* Ba2ZrS6 [P4_2/nmc]: HSE calculated band gap 2.17 eV
* shandite Rh3Sn2S2 [R-3m]: HSE calculated band gap 0.00 eV